Computed values

WSe2 [P63/mmc], 2H polytype, in shear on (0001) along [2-1-10], other stresses relaxed | optB88-vdW (remark: not checked against measurements) | engineering shear strain γ<sub>m</sub> corresponding to the stress maximum: 7.0 %
Cu3Sn [Pmmn], D0a structure, axes b < c < a, in shear on (001) along [010], other stresses relaxed | RPBE (remark: not checked against measurements) | engineering shear strain γ<sub>m</sub> corresponding to the stress maximum: 12.2 %
hexagonal Co [#194], shear plane (11-22), shear direction [-1-123], remaining stresses zero | RPBE (remark: not checked against measurements; the functionals may not fail in the same way) | engineering shear strain γ<sub>m</sub> corresponding to the stress maximum: 12.2 %
cubic GaP [#216], shear plane (111), shear direction [11-2], remaining stresses zero | DFT (r2SCAN) (remark: not checked against measurements; another distortion may set in much earlier) | engineering shear strain γ<sub>m</sub> corresponding to the stress maximum: 42 %
AuSn [P63/mmc], NiAs-type structure, in shear on (0001) along [2-1-10], other stresses relaxed | RPBE (remark: not checked against measurements; in r2SCAN an instability sets in before the peak) | engineering shear strain γ<sub>m</sub> corresponding to the stress maximum: 21 %